DFT results

GaInSc4C2 (#166) / HSE06 / density of states within about 0.2 eV of the Fermi level 0.258 states/eV per atom